DFT results

At the optB88-vdW level, aluminum antimonide (uniaxially strained by +1.5% along [111]) (remark: doubtful) shows an electron effective mass m* of 0.17 m₀. When unstrained AlSb (F-43m) is measured, the electron mass is 0.39 m_e (300 K).